DFT results

Calculations on K6ZnCdH10 (I-42m) (+2% isotropic strain within the (001) plane) with r²SCAN yield an electron effective mass of 0.63 mₑ.
With r²SCAN, we obtain for MnIrP (P-62m) a D_calc of 11.25 g cm⁻³, an average nearest-neighbor distance of 2.398 angstrom, an a-axis lattice constant of 6.179 angstrom, a unit cell dimension c of 3.724 angstrom and an Ir-site bond length averaged over the 4 nearest neighbours of 2.390 angstrom.
With HSE06+D3, we obtain for 1T-PtS2 (P-3m1) (+3% biaxial strain in the (10-10) plane, other dimensions held) a calculated electronic band gap of 1.3 eV. As measured, unstrained PtS2 (P-3m1) has a band gap of 0.95 eV.
Calculations on Nb4MoGa (P4/mcc) with HSE yield a near-Fermi-level density of states (DOS, window half-width ≈ 0.4 eV) of 0.751 states/eV per atom.
With HSE, we obtain for Zr5Al2B3 (R-3m) an E_form of -0.4 eV/atom.
With GGA-PBEsol, we obtain for HfNi3 (Pmmn) a lowest zone-center optical phonon frequency (negative if imaginary) of 106.3 cm-1.
Calculations on MoPdNi2Ge2 (P4mm) (shear strain of +1.8% between the [110] and [001] directions) with GGA-PBEsol yield a near-Fermi-level density of states (DOS, window half-width ≈ 0.2 eV) of 0.853 states/eV per atom, a strain energy per atom of 0.747 meV per atom and a shear component of the stress tensor of 1.038 GPa.
With r²SCAN, we obtain for Mg3CdBeSeTe4 (Cm) a calculated electronic band gap of 2.0 eV.
With rev-vdW-DF2, we obtain for Ge3SiC4 (P-6m2) (uniaxial [11-20] strain of -1%) an electron effective mass of 0.36 mₑ.
With vdW-DF-cx, we obtain for Y3Ni4Ge4 (Immm) a near-Fermi-level density of states (DOS, window half-width ≈ 0.4 eV) of 0.615 states/eV per atom.
With HSE, we obtain for MnCoPd2Ni2 (P2/m) (uniaxial [010] strain of +1.5%) a calculated electronic band gap of 0.0 eV.
Calculations on Ca6SnSiO2 (P4/mmm) with GGA-PBEsol (remark: without LO-TO splitting) yield a highest phonon wavenumber at q = 0 (without LO–TO splitting) of 366 cm-1.